The reaction SiH4(g) + H* → SiH3* + H2(g) (exchange with a surface group; the molecule's Si atom gives one of its own H atoms to the leaving group, and takes the surface's) at a surface N adatom on H-covered GaN(0001)-2×2 with N adatoms (1.05 nm² cell) was studied in r2SCAN+rVV10, where its Si-N internuclear distance across the new bond in the optimized product structure equals 1.73 Å and its Si-H internuclear distance across the new bond in the optimized product structure equals 1.49 Å.
The reaction N-H* + SiH(NMe2)3 → N-SiH(NMe2)2* + HNMe2 (first ligand exchange) on NH2/NH-terminated β-Si3N4(0001) (6.0 NH2 nm⁻², 6.0 NH nm⁻²) (1.50 nm² simulation cell) was studied in r2SCAN+rVV10, where its Si-N internuclear distance across the new bond in the optimized product structure equals 1.71 Å.
Within r2SCAN+rVV10, the reaction N-H* + SiH(NMe2)3 → N-SiH(NMe2)2* + HNMe2 (first ligand exchange) on Si(100)-2×1 saturated with coadsorbed NH2 and H (one pair per dimer, all NH2 on one side of the row) (computational cell spanning 1.18 nm^2) is found to have a post-reaction bond distance R(Si-N) of the newly formed bond of 1.72 Å.
Within r2SCAN+rVV10, the reaction SiH4(g) → SiH3* + H* (dissociative adsorption; SiH3 goes to the N atom and H to the Al atom) at two bonded surface atoms (bare Al and bare N) on clean AlN(11-20) (1.07 nm² cell) is found to have a Si-N internuclear distance across the new bond in the optimized product structure of 1.71 Å and a H-Al internuclear distance across the new bond in the optimized product structure of 1.59 Å.